{"compound": "low-density amorphous InGaZnO4 (5.53 g/cm³)", "system": "Zn atom (neighbours O at 1.84, 1.93 and 1.95 Å; nearest metal In at 3.05 Å; 2.24 Å from the defect) at an O vacancy (charge +2; the missing O was bonded to 2 In, 1 Ga and 1 Zn; nearest metals Zn at 2.2 Å, In at 2.5 Å, In at 2.6 Å, Ga at 3.0 Å and Ga at 3.3 Å)", "method": "LAK ΔSCF on r2SCAN geometries", "remark": "not checked against measurements; a learned potential made the glass; includes a lasting rearrangement of the glass; without the cell's charged background, about 0.2 eV higher per unit of positive charge", "ΔEB(Zn 2p) with respect to the pristine-film Zn average [eV]": 0.98}
{"compound": "bilayer of a-Al2O3 on top of a-In3GaZn2O8", "system": "Zn atom (bonded to 4 O at 1.93 to 2.01 Å; 7.3 Å into the amorphous In3GaZn2O8 from the interface) in a stack", "method": "r2SCAN ΔSCF on HSE06 geometries", "remark": "atoms' shifts narrowly missed their lab check; one small model of the interface", "Zn 2p binding energy shift relative to the average inside the amorphous In3GaZn2O8 [eV]": -0.10}
{"compound": "bilayer of a-SiO2 on top of a-InGaZnO4", "system": "Zn atom (bonded to 5 O at 1.96 to 2.18 Å; 3.8 Å into the amorphous InGaZnO4 from the interface) in a stack", "method": "HSE06 ΔSCF", "remark": "atoms' shifts narrowly missed their lab check; one small model of the interface", "Zn 2p binding energy shift relative to the average inside the amorphous InGaZnO4 [eV]": -0.23}
{"compound": "amorphous Al2O3 on amorphous InGaZn4O7", "system": "Zn atom (bonded to 4 O at 1.88 to 2.13 Å; 0.3 Å into the amorphous InGaZn4O7 from the interface) in a stack", "method": "PBEsol ΔSCF on HSE06 geometries", "remark": "atoms' shifts narrowly missed their lab check; one small model of the interface", "Zn 2p binding energy shift relative to the average inside the amorphous InGaZn4O7 [eV]": 0.16, "initial-state component of the zinc 2p chemical shift from the mean peak position inside the amorphous InGaZn4O7 [eV]": 0.09, "final-state term of ΔEB(Zn 2p) relative to the mean line inside the a-InGaZn4O7 [eV]": 0.07}